Relaxed structures from a DFT study of the reaction MoO2(acac)2* → MoO(acac)2* + O* on Mo(110) precovered with 11.4 Si per nm²

They can include metastable forms and reference structures, such as a clean host or a free molecule. Learned potentials proposed many of the starting structures, and made any amorphous part.

A slab (Mo100Si20), relaxed in rev-vdW-DF2 with the first 50 atoms held:
120
Lattice="13.6343 0 0 -4.5448 12.8545 0 0 0 30" pbc="T T F"
Mo 0 0 6
Mo 2.727 0 6
Mo 5.454 0 6
Mo 8.181 0 6
Mo 10.907 0 6
Mo -0.909 2.571 6
Mo 1.818 2.571 6
Mo 4.545 2.571 6
Mo 7.272 2.571 6
Mo 9.998 2.571 6
Mo -1.818 5.142 6
Mo 0.909 5.142 6
Mo 3.636 5.142 6
Mo 6.363 5.142 6
Mo 9.089 5.142 6
Mo -2.727 7.713 6
Mo 0 7.713 6
Mo 2.727 7.713 6
Mo 5.454 7.713 6
Mo 8.181 7.713 6
Mo -3.636 10.284 6
Mo -0.909 10.284 6
Mo 1.818 10.284 6
Mo 4.545 10.284 6
Mo 7.272 10.284 6
Mo 0.909 1.286 8.226
Mo 3.636 1.286 8.226
Mo 6.363 1.286 8.226
Mo 9.089 1.286 8.226
Mo 11.816 1.286 8.226
Mo 0 3.856 8.226
Mo 2.727 3.856 8.226
Mo 5.454 3.856 8.226
Mo 8.181 3.856 8.226
Mo 10.907 3.856 8.226
Mo -0.909 6.427 8.226
Mo 1.818 6.427 8.226
Mo 4.545 6.427 8.226
Mo 7.272 6.427 8.226
Mo 9.999 6.427 8.226
Mo -1.818 8.998 8.226
Mo 0.909 8.998 8.226
Mo 3.636 8.998 8.226
Mo 6.363 8.998 8.226
Mo 9.089 8.998 8.226
Mo -2.727 11.569 8.226
Mo 0 11.569 8.226
Mo 2.727 11.569 8.226
Mo 5.454 11.569 8.226
Mo 8.181 11.569 8.226
Mo 1.814 2.55 10.445
Mo 9.997 2.546 10.448
Mo 12.729 2.549 10.449
Mo -1.815 5.138 10.419
Mo 0.913 5.142 10.436
Mo 3.64 5.148 10.435
Mo 6.365 5.133 10.428
Mo 9.096 5.147 10.434
Mo -0.002 7.717 10.418
Mo 2.72 7.707 10.435
Mo 5.451 7.721 10.429
Mo 8.176 7.706 10.436
Mo 10.903 7.712 10.436
Mo -3.632 10.305 10.444
Mo -0.912 10.307 10.448
Mo 1.82 10.309 10.449
Mo 2.73 0.01 10.459
Mo 5.454 0.003 10.462
Mo 8.181 -0.001 10.46
Mo 7.272 2.549 10.454
Mo 4.549 2.56 10.467
Mo 4.545 10.305 10.454
Mo 7.267 10.294 10.466
Mo 9.086 12.845 10.459
Mo 6.363 12.852 10.462
Mo 0.036 3.88 12.636
Mo 2.747 3.865 12.606
Mo 5.487 3.896 12.643
Mo 8.234 3.878 12.626
Mo 10.953 3.865 12.6
Mo -0.909 6.428 12.612
Mo 4.553 6.44 12.65
Mo 7.264 6.414 12.648
Mo -1.854 8.976 12.633
Mo 0.863 8.988 12.602
Mo 3.583 8.977 12.626
Mo 6.331 8.958 12.645
Mo 9.071 8.99 12.606
Mo 0.872 1.262 12.664
Mo 3.61 1.279 12.69
Mo 6.337 1.279 12.668
Mo 9.06 1.268 12.677
Mo 11.792 1.257 12.659
Mo 1.813 6.431 12.684
Mo 10.003 6.423 12.687
Mo -2.689 11.593 12.664
Mo 0.025 11.598 12.659
Mo 2.756 11.586 12.678
Mo 5.481 11.576 12.67
Mo 8.208 11.576 12.688
Si -0.783 2.426 14.646
Si 7.344 2.503 14.648
Si -1.033 10.429 14.645
Si 4.471 10.353 14.649
Si 10.211 2.346 14.659
Si 1.918 2.418 14.657
Si 4.722 2.449 14.673
Si 4.121 4.934 14.694
Si 7.702 7.914 14.694
Si 7.103 10.402 14.672
Si 9.895 10.444 14.659
Si 1.604 10.504 14.66
Si 9.947 4.775 14.824
Si -1.155 4.968 14.752
Si -0.685 7.894 14.761
Si 1.873 8.071 14.82
Si 1.656 4.834 14.857
Si 7.474 4.961 14.888
Si 4.35 7.897 14.887
Si 10.172 8.029 14.852
